First-principles data

We ran ωB97M-V/SMD//B3LYP-D4 on the fifth intermediate in the aqueous oxidation of the Si-Sn bond of SiF3-SnH3 (a cluster model of SiGeSn) by HO2⁻ (3 further explicit waters, etchant at 1 mol/L, multistep oxidation; at this point: with the bond broken and a new group on the center) and found that its intrinsic atomic orbital (IAO) charge on the Si center is 2.02 e and its leaving Sn atom charge (IAO) is -0.13 e. When Ar trapped at a vacancy in Mo [Im-3m] (Ar next to 14 Mo) is calculated with RPBE on rescaled r2SCAN geometries (remark: not checked against measurements), the vacancy trapping energy of interstitial argon neglecting zero-point energy (positive when trapping is favorable) is 7.23 eV and the trapping energy of interstitial argon at the vacancy (positive if trapping is favourable, including r2SCAN zero-point energy) is 7.27 eV.